* PtMgLiAs [F-43m, #216]: r2SCAN (remark: without LO-TO splitting) highest zone-center phonon frequency 336 cm⁻¹